Simulation summary

LaNaK₂F₆ (P2₁/c) by r²SCAN => electron effective mass along a direction 6° from [001] 0.58 m_e, electron effective mass along the b axis 0.59 m_e, electron effective mass at 6° from the normal to the bc plane 0.60 m_e
CrZrB₂ (Amm2) by r²SCAN => Im ε_inter at ħω = 0.5 eV 33, Im ε_inter at ħω = 0.75 eV 63, Im ε_inter at ħω = 1 eV 44, Im ε_inter at ħω = 1.25 eV 41, Im ε_inter at ħω = 1.5 eV 34, Im ε_inter at ħω = 2 eV 27